Computed values

compound; case; functional; remark; net areal density of Co atoms added per cycle at 100 °C [atoms/nm²]; net areal density of Si atoms added per cycle at 100 °C [atoms/nm²]
Co(acac)3/SiH3Cl thermal ALD process for CoSi2 on CoSi2(110) with mixed Co/Si termination; doses: 10 Pa for 2 s then 100 Pa for 10 s, with 5 s purges, acac: acetylacetonate; a mean-field microkinetic model on RPBE//rev-vdW-DF2 (worse than guessing on published processes); "this model missed its lab check; the model has no sink for the precursor's carbon, so any that stays limits growth; saturation is unsure, as dense layers rebuild the surface; no growth of CoSi2; that may be false, as this functional puts deposition too far uphill; not yet steady"; 0.00; 0.0077